Calculated properties

Compound  Symmetry  Method  Result
Li3Pm2TlSn  R3m  r2SCAN  cell volume per atom 23 Å³ per atom
MnPtSi2  P21/m  PBEsol  highest magnetic moment on any atom 0.70 Bohr magnetons; saturation magnetization 0.00 T; modulus of the electron spin polarization P(EF) 0.00 %; energy gain of the FM state over the most stable alternative spin configuration -8 meV per magnetic atom
VCu2Bi  I4/mmm  r2SCAN+rVV10  formation energy 0.1 eV/atom
Zn4CO  P1  r2SCAN  formation energy -0.5 eV/atom